First-principles data

Within r2SCAN ΔSCF on r2SCAN+rVV10 geometries, a C atom (in C12H31MoN4; bonded to N and 3 C; one of 2 alike) of reacted Mo(NtBu)2(NMe2)2 (turned into C12H31MoN4 (with H from the slab, on O)) on a-SiO₂ (4.1 OH/nm²) (adsorbate coverage of 0.34 per nm²) (remark: not checked against measurements; one small patch, and a learned potential made the glass; the surface is metastable, as it has a lower form; other products may be lower) is found to have a core-level C 1s binding-energy shift (relative to C bonded to N and 3 C in gaseous Mo(NtBu)2(NMe2)2) of 0.02 eV, an initial-state part of the C 1s shift (relative to C bonded to N and 3 C in gaseous Mo(NtBu)2(NMe2)2) of 0.47 eV and a final-state (screening) part of the C 1s shift (relative to C bonded to N and 3 C in gaseous Mo(NtBu)2(NMe2)2) of -0.45 eV.
Within PBEsol ΔSCF on r2SCAN+rVV10 geometries, a C atom (bonded to 3 H and Al; one of 3 alike) of intact adsorbed AlMe3 on NH₂/NH-terminated β-Si₃N₄(0001) with 6.0 NH₂ nm⁻² and 6.0 NH nm⁻² (adsorbate coverage of 0.67 per nm²) (remark: not checked against measurements) is found to have a ΔEB(C 1s) relative to gaseous Me3Al (reference C bound to 3 H and Al) of -2.55 eV.
A C atom (in C2H5; bonded to 2 H and C, and to 3 Ru of the surface) of the adsorbed product of the step ZnEt2 → ZnEt* + Et* on clean Ru(0001) surface (adsorbate coverage of 0.99 per nm²) was studied in RPBE ΔSCF on r2SCAN+rVV10 geometries (remark: not checked against measurements; the product may have lower forms), where its C 1s binding energy plus adsorbate-free surface work function, minus the 1s binding energy of C bonded to 3 H and C in gaseous diethylzinc equals -1.03 eV.
A C atom (bonded to H and 2 C; one of 2 alike) of intact adsorbed thiophene on half-monolayer (2×1) phase of O in triply coordinated sites on Mo(110) (adsorbate coverage of 0.89 per nm²) was studied in PBEsol ΔSCF on r2SCAN+rVV10 geometries (remark: not checked against measurements), where its core-level C 1s binding-energy shift (relative to C bonded to H and 2 C in gaseous thiophene, after adding the adsorbate-free surface's work function) equals -0.89 eV.
A C atom (in C8H10O2Ru; bonded to 3 H and C; one of 2 alike) of the adsorbed product of the step Ru(dmbd)(CO)3 → Ru(dmbd)(CO)2* + CO (dmbd = 2,3-dimethylbutadiene) on hydroxyl-covered (0001) face of alpha-Al₂O₃ bearing 15.3 bridged OH groups per square nanometre (adsorbate coverage of 0.73 per nm²) was studied in r2SCAN ΔSCF on r2SCAN+rVV10 geometries (remark: not checked against measurements; the product may have lower forms), where its core-level C 1s binding-energy shift (relative to C bonded to 3 H and C in gaseous Ru(dmbd)(CO)3) equals -1.08 eV, its initial-state part of the C 1s shift (relative to C bonded to 3 H and C in gaseous Ru(dmbd)(CO)3) equals -0.45 eV and its final-state (screening) part of the C 1s shift (relative to C bonded to 3 H and C in gaseous Ru(dmbd)(CO)3) equals -0.63 eV.
Within HSE06 ΔSCF on r2SCAN+rVV10 geometries, a C atom (in C9H24HfN3; bonded to 3 H and C; C-C 1.53 Å; one of 2 alike) of the adsorbed product of the step Hf(NEtMe)4 → Hf(NEtMe)3* + NEtMe* on bare monoclinic HfO2(-111) (coverage 0.76 per nm²) (remark: not checked against measurements; the product may have lower forms) is found to have a C 1s photoelectron peak shift on the binding-energy scale, taking C bonded to 3 H and one C in vapor-phase TEMAH as zero of 0.15 eV.
A C atom (bonded to 3 H and N; C-N 1.38 Å) of intact adsorbed SiMe3(NMe2) on p(2×2)-O/Ir(111) (0.25 ML, fcc hollow) (adsorbate coverage of 0.98 per nm²) was studied in r2SCAN ΔSCF on r2SCAN+rVV10 geometries (remark: not checked against measurements; at best metastable, as a reacted form is lower), where its shift in carbon 1s binding energy, after adding the work function of the surface without adsorbate, from that of C bonded to 3 H and one N in N,N-dimethyltrimethylsilylamine vapour equals -0.74 eV, its C 1s core-level shift in the initial-state approximation, referenced to C bonded to 3 H and N in gaseous Me3SiNMe2 and vacuum-aligned by adding the adsorbate-free surface's work function equals 2.50 eV and its final-state term of ΔEB(C 1s) relative to C bonded to 3 H and N in gaseous (CH3)3SiN(CH3)2 (adsorbate-free work function φ added to the surface EB) equals -3.24 eV.
Within PBEsol ΔSCF on r2SCAN+rVV10 geometries, a C atom (in C6H15O3Si; bonded to 2 H, O and C; one of 3 alike) of reacted Si(OEt)4 (split into C6H15O3Si (on Al and Ru) and C2H5O (on Al and Ru)) on RuAl(110) (clean surface) (adsorbate coverage of 1.00 per nm²) (remark: not checked against measurements; other products may be lower) is found to have a core-level C 1s binding-energy shift (relative to C bonded to 2 H, O and C in gaseous Si(OEt)4, after adding the adsorbate-free surface's work function) of -0.61 eV.
A C atom (in C5H2F6O2; bonded to 3 F and C; one of 2 alike) of reacted hexafluoroacetylacetone (enol) (inserted into a surface Si-Si bond) on OH/H-terminated Si(100)-(2×1) (one of each per dimer, all OH on the same side of the dimer row) (adsorbate coverage of 0.85 per nm²) was studied in HSE06 ΔSCF on r2SCAN+rVV10 geometries (remark: not checked against measurements; other products may be lower; less sure, as electrons probably drifted into a level that the hole pulls down), where its chemical shift of the carbon 1s binding energy relative to carbon bound to 3 F and C in Hhfac vapour, with its heavy neighbours 1.34, 1.34, 1.34 and 1.52 Å away equals -2.76 eV.